{"compound": "FrBaP", "space_group": "P4/nmm", "system": "element: Ba", "method": "r²SCAN+rVV10, harmonic", "frequency ω of the softest q = 0 optical phonon (r2SCAN with a dispersion correction, imaginary values given as negative) [cm-1]": 26, "largest vibrational wavenumber at the Brillouin-zone centre (r2SCAN, LO shift omitted) [cm-1]": 203, "ω_min at cell-doubling q-points (r2SCAN, negative if imaginary) [cm-1]": 6, "most negative vibrational frequency with the r2SCAN meta-GGA (0 if all frequencies are real) [cm-1]": 0, "maximum phonon wavenumber at the r2SCAN level [cm-1]": 229, "mean vibrational frequency from the r²SCAN functional [cm-1]": 94}
{"compound": "KScS2", "space_group": "R-3m", "system": "element: K", "method": "r²SCAN+rVV10, harmonic", "frequency ω of the softest q = 0 optical phonon (r2SCAN with a dispersion correction, imaginary values given as negative) [cm-1]": 123, "largest vibrational wavenumber at the Brillouin-zone centre (r2SCAN, LO shift omitted) [cm-1]": 340, "ω_min at cell-doubling q-points (r2SCAN, negative if imaginary) [cm-1]": 66, "most negative vibrational frequency with the r2SCAN meta-GGA (0 if all frequencies are real) [cm-1]": 0, "maximum phonon wavenumber at the r2SCAN level [cm-1]": 380, "mean vibrational frequency from the r²SCAN functional [cm-1]": 201}
{"compound": "CsSrBi", "space_group": "P4/nmm", "system": "element: Cs", "method": "r²SCAN+rVV10, harmonic", "frequency ω of the softest q = 0 optical phonon (r2SCAN with a dispersion correction, imaginary values given as negative) [cm-1]": 33, "largest vibrational wavenumber at the Brillouin-zone centre (r2SCAN, LO shift omitted) [cm-1]": 131, "ω_min at cell-doubling q-points (r2SCAN, negative if imaginary) [cm-1]": 12, "most negative vibrational frequency with the r2SCAN meta-GGA (0 if all frequencies are real) [cm-1]": 0, "maximum phonon wavenumber at the r2SCAN level [cm-1]": 147, "mean vibrational frequency from the r²SCAN functional [cm-1]": 68}